DFT results

According to HSE06 on r2SCAN geometries, a Ga atom (bonded to 4 O; 2.38 Å from the defect) at interstitial H (charge -1; as a hydroxyl; nearest metals Ga at 2.4 Å, Zn at 2.7 Å, In at 2.7 Å, Ga at 2.9 Å and Ga at 3.0 Å) in amorphous InGaZnO4 (remark: such values missed their lab check; a learned potential made the glass; metals trap two of the electrons, and in HSE06 such forms are almost never as stable as charge +1; includes a lasting rearrangement of the glass) has a ⁷¹Ga C_Q of 20.3 MHz.